Computed values

When the (001) surface of SrZn (space group Pnma) (15.5 Å film) is calculated with r²SCAN-L, the density of states within about 0.2 eV of the Fermi level is 0.879 states/eV per atom.
When the (1 1 0) facet of tetragonal CuPt2Mo (space group P4/mmm) (slab thickness = 3.9 Å) is calculated with r2SCAN, the mean distance to the nearest neighbour is 2.591 Å, the distance between the film's outermost nuclei is 1.970 Å and the shortest distance between two atoms is 2.547 Å.
We ran LDA on the (1 0 0) facet of monoclinic ordered In0.5Ga0.5S (space group P21/m) (slab thickness = 12.7 Å) (remark: doubtful: it includes the strain energy of another functional's geometry) and found that its surface energy is 0.18 J/m2.
When the (100) surface of TaNb2CrN2 (space group P4/nmm) (9.2 Å film) is calculated with r2SCAN, the density of states within about 0.2 eV of the Fermi level is 0.589 states/eV per atom.
When the neutral point defect In_i in trigonal Sn2In7 (space group P-31m) (calculated in a cell of 27 atoms) is calculated with MS-PBEl, the density of states within about 0.4 eV of the Fermi level is 0.464 states/eV per atom.
In the lab, Lu2O3 (Ia-3) shows a band gap of 5.5 eV. When monoclinic Lu2O3 (space group C2/m) is calculated with PBEsol, the computed widest gap near the Fermi level is 3.893 eV and the computed gap between filled and empty levels is 3.893 eV.
When the (010) surface of Cd2ZnTe3 (space group Cc) (13.5 Å film) is calculated with r2SCAN, the ionization energy is 5.51 eV.
When the point defect Sb_P in WZ indium phosphide (1 of 18 replaced) is calculated with SevenNet-l3i5 (machine-learned potential), the substitution energy is 0.35 eV.
When Pt substituting for B (7-fold site) in α-B (space group R-3m) (1 in 48) is calculated with r2SCAN, the substitution energy is 2.83 eV.
We ran HSE06 on the neutral point defect V_O (next to 1 Nb and 1 Ta) in tetragonal NbTaSr2O6 (space group P4/mmm) (calculated in a cell of 30 atoms) and found that its density of states within about 0.4 eV of the Fermi level is 0.193 states/eV per atom.
When the point defect C_N (next to 1 Y and 5 Zr) in tetragonal Zr2YN3 (space group I4/mmm) (1 of 15 replaced) is calculated with MACE-MPA-0 (machine-learned potential), the substitution energy is 1.43 eV.
When hexagonal AlPtTh (space group P-62m) is calculated with PET-OMat-S (machine-learned potential), the volume is 21.6 Å³/atom.
When a neutral Te-on-Ag antisite (site 2 of 5) in Ag7Te3Se (space group Cm) (33-atom cell, from the pure elements) is calculated with PBEsol, the defect formation energy is 0.93 eV.
When the neutral point defect Al_Cu in orthorhombic Al2CuIr (space group Cmme) (calculated in a cell of 32 atoms) is calculated with vdW-DF2, the density of states within about 0.4 eV of the Fermi level is 0.253 states/eV per atom.
We ran vdW-DF2 on hexagonal tungsten mononitride (space group P-6m2) and found that its density of states within about 0.4 eV of the Fermi level is 0.537 states/eV per atom.
When the neutral point defect Pd_Au in hexagonal AuPdO2 (space group P63/mmc) (calculated in a cell of 32 atoms) is calculated with PBEsol, the density of states within about 0.4 eV of the Fermi level is 0.582 states/eV per atom.
When the point defect Pd_In in 3R-copper indium oxide (1 of 7 replaced) is calculated with HSE06 (remark: doubtful), the computed widest gap near the Fermi level is 1.155 eV.
When tetragonal CoRu3Sc4 (space group I4/mmm) is calculated with PBEsol, the density of states within about 0.4 eV of the Fermi level is 0.879 states/eV per atom.
We ran r2SCAN on a neutral O vacancy (site 2 of 2) in BaBiO3 (space group R3) (30-atom cell, from the pure elements) (remark: doubtful: it includes the strain energy of another functional's geometry) and found that its defect formation energy is 1.31 eV.
We ran r²SCAN+D4 on the point defect P_Se (site 1 of 4) in trigonal In3Se2S (space group P3m1) (1 of 12 replaced) and found that its net spin moment of the cell is 1 μB and its largest spin moment on one atom is 0.322 μB.
When Se substituting for Si in Si2CN4 (space group Pc) (1 in 8) is calculated with PBEsol+U+SOC, the computed widest gap near the Fermi level is 2.700 eV and the computed gap between filled and empty levels is 2.700 eV.
We ran PBEsol on a film with its surfaces parallel to the (10-10) planes of Ga2VZr6 (~13 Å thick, indexed on the ordered crystal's axes) and found that its density of states within about 0.2 eV of the Fermi level is 1.095 states/eV per atom.
We ran PBEsol on the point defect I_Te in orthorhombic ordered PbS0.75Te0.25 (space group Amm2) (1 of 4 replaced) and found that its lattice constant a is 4.253 Å, its lattice constant b is 12.13 Å, its lattice constant c is 8.642 Å, its mean distance from the doped site to its 6 nearest neighbours is 3.240 Å and its change in volume per atom is 0.620 %.
We ran r2SCAN on the point defect Cr_Ti in tetragonal Pt9Ti2Zr (space group P4/mmm) (1 of 4 replaced) (remark: doubtful: the average over energy may be far from the value at the Fermi level itself, and can even change the other way) and found that its density of states within about 0.4 eV of the Fermi level is 0.458 states/eV per atom.